Computed values

HfO2(-111) (monoclinic, hydroxylated, terminal OH 2.3/nm², bridging OH 2.3/nm²), band of the O-H stretch of weakly hydrogen-bonded OH bonded to Al and Hf (one mode per cell) at the reacting site after the step O-H* + AlEt3 → O-AlEt2* + C2H6, cell area 1.3 nm² | r2SCAN+rVV10 (remark: not checked against measurements; the product may have lower forms) | absolute IR intensity A per cell (E-field perpendicular to the surface): 4.0 km/mol